First-principles data

Au2AgPd (space group P-6m2) was studied in r²SCAN, where its D(E) averaged from about 0.2 eV below to about 0.2 eV above EF equals 0.373 states/eV per atom and its mean Fermi speed equals 8.445 10⁵ m/s.
Within PBE, the (0001) surface of Mo3Sn (space group P63/mmc) (4.7 Å film) is found to have a D(E) averaged from about 0.2 eV below to about 0.2 eV above EF of 0.787 states/eV per atom.